When TlMgRbF4 (#107) (biaxially strained by -2.4% in the (001) plane) is calculated with PBE0+SOC, the computed band gap is 5.60 eV. When CdSnO3 (P21/m) (-2.25% uniaxial strain along [010], other dimensions held) is calculated with PBEsol (remark: doubtful), the static dielectric constant is 10.2. We ran PBEsol on AlGaPSb (#156) (remark: doubtful: the gap is so narrow that the bands may be inverted) and found that its electron effective mass is 0.19 m_e. When Ga5P4Sb (#160) is calculated with SG4, the volume is 21.5 Å³/atom. When AgCuAl2 (I-4m2) is calculated with HSE06, the bulk modulus is 98 GPa. We ran PBEsol on Bi2Ni2YMg (#164) and found that its volume is 19.7 Å³/atom. We ran PET-OMat-S (machine-learned potential) on tetragonal YC2 (I4/mmm) (+2% biaxial strain in the (001) plane) and found that its energy relative to the unstrained cell is 8.022 meV/atom and its mean in-plane stress, positive in tension is 4.425 GPa. We ran HISS on TiReS2Te2 (P3m1) and found that its computed band gap is 0.00 eV.